Computed values

Task: estimate the r²SCAN+rVV10 result for Sr₂H₃I (0001) in P3̄m1, trigonal (remark: may be polar).
Answer: surface energy 1.21 J/m²

Q: What does HSE06 give for CsKS in P4/nmm, tetragonal?
A: The theoretical least direct gap is 3.42 eV.

Task: estimate the r²SCAN+rVV10 result for AuGa₅Te₈ in P4̄2m, tetragonal.
Answer: energy of formation -0.34 eV per atom

Q: What does r2SCAN give for Ba₈Rh₇SbF₄₀ (112̄) in P1̄, triclinic (remark: may be polar)?
A: The surface energy is 0.58 J/m².

Q: What does r2SCAN give for Li3Cu8 in P-1?
A: The volume is 11.8 Å³ per atom.

Task: estimate the r2SCAN result for a neutral O-site vacancy (V_O) in aluminum niobate in Pbcn, orthorhombic.
Answer: change of the net moment by a vacancy 0.00 μB

Task: estimate the G0W0 from r²SCAN (with r²SCAN's spin-orbit coupling added) result for Pb3O4 in P42/mbc.
Answer: theoretical excess of the least direct gap over the band gap by G0W0 with spin-orbit coupling 0.06 eV

Task: estimate the r2SCAN result for a neutral O vacancy in SrZrO3 in Pnma.
Answer: change of the net moment by a vacancy 0.00 μB